Calculated properties

Calculations on a sheet of SnGeSSe (No. 11) (2-layer) with rev-vdW-DF2 (remark: doubtful) yield a cleaving energy of 0.41 J/m². Calculations on TaRu3 (Pm-3m) with DFT-PBE yield a DOS within ~0.4 eV of EF of 1.068 states/eV per atom.